Q: What does r2SCAN+rVV10 give for rhombohedral NaCuCl₂ (space group R3̄m, No. 166)?
A: The calculated density is 2.62 g/cc, the decomposition energy (negative if stable) is 97 meV per atom and the E_coh is 3.27 eV atom⁻¹.

Q: What does LDA against the same mixture give for cubic Cd₂Pt₂O₇ (space group Fd3̄m, No. 227) (compare: mixture)?
A: The E(compound) − E(competing-phase mixture) in DFT-LDA is -49 meV per atom.

Task: estimate the DFT (PBE) result for Li2Sn (space group Fm-3m).
Answer: atomic volume 23.5 Å^3/atom

Task: estimate the DFT (r2SCAN) result for Ba2Be2HfO6 (space group C222).
Answer: ion-clamped dielectric constant (r²SCAN) 3.64